## Na2LaRuO6 (I4/mmm)
SevenNet-l3i5 (machine-learned potential) results
atomic volume: 15.4 Å3/atom

## pyrochlore lanthanum stannate, substitutional titanium impurity at the lanthanum site (Ti_La), 1 in 8
EV93 results
total spin magnetic moment of the cell: 0.997 μB
highest spin magnetic moment among all atomic sites: 0.871 μB

## La3Cu2Zn7 (C2/m, monoclinic)
MACE-MPA-0 (machine-learned potential) results
B0: 61 GPa

## Mg3ZnO4 (Imm2, orthorhombic), neutral zinc vacancy (V_Zn), 32-atom cell
ωB97X results
remark: doubtful: the moment doesn't fit the electron count, so bands are partly filled on this k-mesh
calculated widest gap in the density of states around EF: 3.697 eV
calculated HOMO-LUMO gap: 0.000 eV
total spin magnetic moment of the cell: 1.25 μB
highest spin magnetic moment among all atomic sites: 0.477 μB

## LaZrTe3 (C2/m, monoclinic), substitutional tungsten impurity at the zirconium site (W_Zr), 1 in 6
DFT-PBEsol results
electronic density of states near the Fermi level (within about 0.4 eV): 0.413 states/eV per atom

## Sr3PtSn3 (P-1, triclinic), substitutional antimony impurity at the tin site (Sb_Sn) (next to 1 Pt and 1 Sn), 1 in 12
optB88-vdW results
electronic density of states near the Fermi level (within about 0.4 eV): 0.438 states/eV per atom

## TiAlN2 (I-42d, tetragonal), neutral antisite titanium on the aluminum sublattice (Ti_Al), 32-atom cell, from the pure elements
hybrid DFT (HSE06) results
remark: doubtful: it includes the strain energy of another functional's geometry
formation energy: -1.40 eV

## InAl3As2Sb2 (Cm, monoclinic)
r2SCANh results
calculated Eg: 1.39 eV